Formula; Space group; Case; Theory; VBM depth below vacuum [eV]
triclinic SrCaYBiO6 (0 1 0); P-1, triclinic; outermost layer O, subsurface O and Ca, from the bulk band edges; r²SCAN; 6.5